Calculated properties

Formula, Space group, Case, Theory, Remark, Result, experiment
Pd2Au6Al, "C2/m, no. 12", -, r²SCAN, -, lattice constant a 14.32 Å; b-axis length 2.935 Å; cell length c 7.184 Å; theoretical density 15.87 g cm⁻³; average distance from each atom to its closest neighbor 2.694 Å; conventional unit cell angle β 99.82 degrees, -
MgH6Cu3O6Cl2, P-3m1, "neutral Cl interstitial, 36-atom cell", HSE, doubtful, computed largest gap near EF 3.180 eV, -
GeTe, "P2_12_12_1, no. 19", -, rev-vdW-DF2, -, computed VBM–CBM gap 0.3 eV, "GeTe (amorphous): optical gap = 0.52 eV (298 K, photon energy where absorption coefficient is 100 cm-1)"
CaHI, -, isolated sheet, SCAN, -, ionization potential 6.8 eV, -
Ba3La3AsP2Se3, Cm, -, GGA-PBEsol, doubtful, static dielectric constant κ 24, -
TiMo2Mn, F-43m, "Ni substituting for Mn, 1 in 8", r²SCAN, -, energy of substitution -0.4 eV, -
V2HfMoO8, Cmm2, "(010) surface, 10.0 Å film", LDA, doubtful: it includes the strain energy of another functional's geometry, surface formation energy 1.1 J m⁻², -
Pb4O2SBr2, C2/m, "sheet, 1 layer", rVV10, -, electron affinity (EA) 3.9 eV, -
spinel ZnGa2O4, "Fd-3m, no. 227", -, r²SCAN, -, computed largest gap near EF 3.176 eV; computed HOMO-LUMO energy gap ΔEHL 3.176 eV, -
stannite-type Cu2CdSnTe4, -, "Se_Te defect, 1-in-16 replacement", HSE, doubtful, computed largest gap near EF 0.650 eV, -
Nb3VO8, C2/m, -, r²SCAN-L, -, N(E) within ~0.4 eV of EF 0.339 states/eV per atom; degree of spin polarisation around EF 23.28 %; maximum local spin moment 2.256 Bohr magnetons, -
RhBO3, "R-3c, no. 167", "Ru_Rh defect, 1-in-8 replacement", GGA-PBEsol, doubtful, computed largest gap near EF 0.440 eV, -